{"formula": "amorphous Ga-Zn oxide (Ga:Zn = 5:1)", "case": "Ga atom (bonded to 5 O; 2.54 Å from the defect) at interstitial H (charge +1; as a hydroxyl; nearest metals Ga at 2.5 Å, Ga at 2.5 Å, Zn at 2.6 Å, Zn at 2.9 Å and Ga at 3.1 Å)", "xc": "LAK on r2SCAN geometries", "remark": "such values missed their lab check; a learned potential made the glass", "nuclear quadrupole coupling constant C_Q of ⁷¹Ga [MHz]": 10.0}
{"formula": "amorphous mixed oxide of indium, gallium and zinc in the atomic proportions 1:2:1", "case": "Ga atom (bonded to 4 O; 3.06 Å from the defect) at interstitial H (charge -1; as H on metal; nearest metals Ga at 1.6 Å, Zn at 2.1 Å, Ga at 2.7 Å, Ga at 3.1 Å and Ga at 3.2 Å)", "xc": "HSE06 on r2SCAN geometries", "remark": "such values missed their lab check; a learned potential made the glass; usually not the lowest form at this charge; includes a lasting rearrangement of the glass; the sign means little, as η is near 1", "nuclear quadrupole coupling constant C_Q of ⁷¹Ga [MHz]": -13.9}
{"formula": "amorphous oxide of In and Ga in the atomic ratio 1:1", "case": "Ga atom (with a share of the trapped electrons; neighbours O at 1.90, 1.90, 2.00 and 2.16 Å; nearest metal In at 2.65 Å; 3.3 Å from the defect) at interstitial H (charge -1; as a hydroxyl; nearest metals Ga at 2.5 Å, Ga at 2.5 Å, Ga at 2.5 Å, In at 2.5 Å and Ga at 3.1 Å)", "xc": "HSE06 on r2SCAN geometries", "remark": "such values missed their lab check; a learned potential made the glass; metals trap two of the electrons, and in HSE06 such forms are almost never as stable as charge +1; includes a lasting rearrangement of the glass", "nuclear quadrupole coupling constant C_Q of ⁷¹Ga [MHz]": 11.5, "ηQ": 0.33}
{"formula": "amorphous mixed oxide of indium, gallium and zinc in the atomic proportions 1:3:2", "case": "Ga atom (bonded to 4 O; 3.65 Å from the defect) at interstitial H (charge -1; as a hydroxyl; nearest metals Ga at 2.4 Å, Zn at 2.5 Å, Zn at 2.5 Å, Zn at 2.7 Å and Ga at 2.7 Å)", "xc": "r²SCAN", "remark": "such values missed their lab check; a learned potential made the glass; metals trap two of the electrons, and in HSE06 such forms are almost never as stable as charge +1; includes a lasting rearrangement of the glass", "nuclear quadrupole coupling constant C_Q of ⁷¹Ga [MHz]": 12.9, "ηQ": 0.74}
{"formula": "amorphous In-Ga-Zn oxide (In:Ga:Zn = 2:3:1)", "case": "Ga atom (with a share of the trapped electrons; neighbours O at 1.88, 1.98 and 2.01 Å; nearest metal In at 2.75 Å; 2.5 Å from the defect) at interstitial H (charge -1; as a hydroxyl; nearest metals Ga at 2.5 Å, Ga at 2.7 Å, In at 2.8 Å, In at 3.0 Å and Ga at 3.2 Å)", "xc": "HSE06 on r2SCAN geometries", "remark": "such values missed their lab check; a learned potential made the glass; it may ionize in a larger cell; metals trap two of the electrons, and in HSE06 such forms are almost never as stable as charge +1", "nuclear quadrupole coupling constant C_Q of ⁷¹Ga [MHz]": 18.2, "ηQ": 0.70}
{"formula": "a-InGaZnO₄ (low density, 5.24 g/cc)", "case": "Ga atom (bonded to 4 O; 2.24 Å from the defect) at an O vacancy (charge +2; the missing O was bonded to 1 In and 2 Ga; nearest metals Ga at 1.9 Å, Ga at 2.2 Å, In at 2.7 Å, Ga at 3.2 Å and Zn at 3.5 Å)", "xc": "HSE06 on r2SCAN geometries", "remark": "such values missed their lab check; a learned potential made the glass", "nuclear quadrupole coupling constant C_Q of ⁷¹Ga [MHz]": 17.3}
{"formula": "amorphous oxide of In and Ga in the atomic ratio 1:5", "case": "Ga atom (bonded to 5 O; 3.82 Å from the defect) at interstitial H (charge -1; as H on metal; nearest metals Ga at 1.6 Å, Ga at 2.6 Å, Ga at 3.1 Å, Ga at 3.2 Å and Ga at 3.3 Å)", "xc": "HSE06 on r2SCAN geometries", "remark": "such values missed their lab check; a learned potential made the glass; usually not the lowest form at this charge", "nuclear quadrupole coupling constant C_Q of ⁷¹Ga [MHz]": 12.3}
{"formula": "amorphous oxide of Ga and Zn in the atomic ratio 2:1", "case": "Ga atom (bonded to 5 O; 3.87 Å from the defect) at an O vacancy holding one H (charge -1; as H on metal; the missing O was bonded to 2 Ga and 2 Zn; nearest metals Ga at 1.1 Å, Ga at 1.7 Å, Zn at 2.5 Å, Ga at 3.2 Å and Zn at 3.4 Å)", "xc": "r²SCAN", "remark": "such values missed their lab check; a learned potential made the glass; metals trap two of the electrons, and in HSE06 such forms are almost never as stable as charge +1; includes a lasting rearrangement of the glass; the sign means little, as η is near 1", "nuclear quadrupole coupling constant C_Q of ⁷¹Ga [MHz]": 4.7, "ηQ": 0.98}
{"formula": "amorphous mixed oxide of indium, gallium and zinc in the atomic proportions 5:1:3", "case": "Ga atom (bonded to 5 O; 3.51 Å from the defect) at an O vacancy holding one H (charge -1; as H on metal; the missing O was bonded to 1 Ga and 2 Zn; nearest metals In at 1.6 Å, In at 1.8 Å, Zn at 1.9 Å, Zn at 3.5 Å and In at 3.6 Å)", "xc": "LAK on r2SCAN geometries", "remark": "such values missed their lab check; a learned potential made the glass; it may ionize in a larger cell; metals trap two of the electrons, and in HSE06 such forms are almost never as stable as charge +1", "nuclear quadrupole coupling constant C_Q of ⁷¹Ga [MHz]": -24.6}
{"formula": "amorphous mixed oxide of indium, gallium and zinc in the atomic proportions 10:1:1", "case": "Ga atom (bonded to 5 O; 3.98 Å from the defect) at an O vacancy (charge 0; the missing O was bonded to 3 In; nearest metals In at 1.3 Å, In at 1.9 Å, In at 2.5 Å, In at 3.6 Å and In at 3.6 Å)", "xc": "HSE06 on r2SCAN geometries", "remark": "such values missed their lab check; a learned potential made the glass; includes a lasting rearrangement of the glass; the sign means little, as η is near 1", "nuclear quadrupole coupling constant C_Q of ⁷¹Ga [MHz]": -13.2}
{"formula": "amorphous mixed oxide of indium, gallium and zinc in the atomic proportions 1:1:2", "case": "Ga atom (bonded to 4 O at 1.79 to 1.87 Å), non-defective cell, melt-quench realization 1", "xc": "LAK on r2SCAN geometries", "remark": "such values missed their lab check; a learned potential made the glass", "nuclear quadrupole coupling constant C_Q of ⁷¹Ga [MHz]": 15.7}
{"formula": "amorphous mixed oxide of indium, gallium and zinc in the atomic proportions 1:4:1", "case": "Ga atom (bonded to 4 O; 2.58 Å from the defect) at interstitial H (charge +1; as a hydroxyl; nearest metals Ga at 2.4 Å, Ga at 2.6 Å, In at 2.6 Å, Ga at 2.8 Å and Ga at 2.9 Å)", "xc": "r²SCAN", "remark": "such values missed their lab check; a learned potential made the glass; includes a lasting rearrangement of the glass", "nuclear quadrupole coupling constant C_Q of ⁷¹Ga [MHz]": 15.3, "ηQ": 0.51}
{"formula": "non-crystalline Ga₂O₃", "case": "Ga atom (bonded to 5 O; 2.16 Å from the defect) at an O vacancy (charge +2; the missing O was bonded to 3 Ga; nearest metals Ga at 2.2 Å, Ga at 2.3 Å, Ga at 2.7 Å, Ga at 3.3 Å and Ga at 3.8 Å)", "xc": "r²SCAN", "remark": "such values missed their lab check; a learned potential made the glass; the sign means little, as η is near 1", "nuclear quadrupole coupling constant C_Q of ⁷¹Ga [MHz]": 6.3, "ηQ": 1}
{"formula": "amorphous mixed oxide of indium, gallium and zinc in the atomic proportions 2:2:1", "case": "Ga atom (bonded to 4 O; 2.91 Å from the defect) at interstitial H (charge -1; as a hydroxyl; nearest metals Ga at 2.4 Å, Zn at 2.6 Å, Zn at 2.6 Å, In at 2.8 Å and Ga at 2.9 Å)", "xc": "HSE06 on r2SCAN geometries", "remark": "such values missed their lab check; a learned potential made the glass; it may ionize in a larger cell; metals trap two of the electrons, and in HSE06 such forms are almost never as stable as charge +1", "nuclear quadrupole coupling constant C_Q of ⁷¹Ga [MHz]": 3.3}
{"formula": "amorphous In-Ga-Zn oxide (In:Ga:Zn = 4:1:1)", "case": "Ga atom (bonded to 4 O; 3.24 Å from the defect) at interstitial H (charge +1; as a hydroxyl; nearest metals In at 2.6 Å, Zn at 2.6 Å, In at 2.7 Å, In at 2.8 Å and Ga at 3.2 Å)", "xc": "r²SCAN", "remark": "such values missed their lab check; a learned potential made the glass", "nuclear quadrupole coupling constant C_Q of ⁷¹Ga [MHz]": -17.8, "ηQ": 0.29}
{"formula": "amorphous In-Ga oxide (In:Ga = 1:2)", "case": "Ga atom (bonded to 4 O; 3.02 Å from the defect) at an O vacancy holding one H (charge -1; as H on metal; the missing O was bonded to 2 In and 1 Ga; nearest metals Ga at 1.5 Å, In at 2.0 Å, In at 2.4 Å, Ga at 3.0 Å and Ga at 3.4 Å)", "xc": "LAK on r2SCAN geometries", "remark": "such values missed their lab check; a learned potential made the glass; metals trap two of the electrons, and in HSE06 such forms are almost never as stable as charge +1", "nuclear quadrupole coupling constant C_Q of ⁷¹Ga [MHz]": -14.3}
{"formula": "amorphous In-Ga-Zn oxide (In:Ga:Zn = 1:3:6)", "case": "Ga atom (bonded to 4 O at 1.79 to 1.89 Å), defect-free, quenched sample 2", "xc": "HSE06 on r2SCAN geometries", "remark": "such values missed their lab check; a learned potential made the glass", "nuclear quadrupole coupling constant C_Q of ⁷¹Ga [MHz]": 21.2}
{"formula": "amorphous oxide of Ga and Zn in the atomic ratio 1:5", "case": "Ga atom (bonded to 4 O; 3.06 Å from the defect) at an O vacancy holding one H (charge -1; as H on metal; the missing O was bonded to 4 Zn; nearest metals Zn at 1.7 Å, Zn at 2.1 Å, Zn at 2.2 Å, Zn at 2.7 Å and Ga at 3.1 Å)", "xc": "LAK on r2SCAN geometries", "remark": "such values missed their lab check; a learned potential made the glass; it may ionize in a larger cell; metals trap two of the electrons, and in HSE06 such forms are almost never as stable as charge +1", "nuclear quadrupole coupling constant C_Q of ⁷¹Ga [MHz]": -18.3}
{"formula": "amorphous oxide of In and Ga in the atomic ratio 3:1", "case": "Ga atom (bonded to 5 O; to 4 O without the defect; 3.53 Å from the defect) at an O vacancy holding one H (charge +1; as H on metal; the missing O was bonded to 3 In and 1 Ga; nearest metals In at 2.0 Å, In at 2.2 Å, In at 2.3 Å, Ga at 2.9 Å and In at 3.7 Å)", "xc": "LAK on r2SCAN geometries", "remark": "such values missed their lab check; a learned potential made the glass", "nuclear quadrupole coupling constant C_Q of ⁷¹Ga [MHz]": -31.7}
{"formula": "amorphous oxide of Ga and Zn in the atomic ratio 1:1", "case": "Ga atom (bonded to 4 O; 3.02 Å from the defect) at interstitial H (charge -1; as a hydroxyl; nearest metals Ga at 2.5 Å, Ga at 2.5 Å, Zn at 2.5 Å, Zn at 2.6 Å and Zn at 2.8 Å)", "xc": "LAK on r2SCAN geometries", "remark": "such values missed their lab check; a learned potential made the glass; metals trap two of the electrons, and in HSE06 such forms are almost never as stable as charge +1", "nuclear quadrupole coupling constant C_Q of ⁷¹Ga [MHz]": -7.3}
{"formula": "amorphous In-Ga-Zn oxide (In:Ga:Zn = 3:2:1)", "case": "Ga atom (bonded to 5 O; 3.82 Å from the defect) at an O vacancy (charge +2; the missing O was bonded to 4 In; nearest metals In at 2.4 Å, In at 2.6 Å, In at 2.6 Å, In at 2.7 Å and Ga at 3.8 Å)", "xc": "r²SCAN", "remark": "such values missed their lab check; a learned potential made the glass; the sign means little, as η is near 1", "nuclear quadrupole coupling constant C_Q of ⁷¹Ga [MHz]": -20.8, "ηQ": 0.92}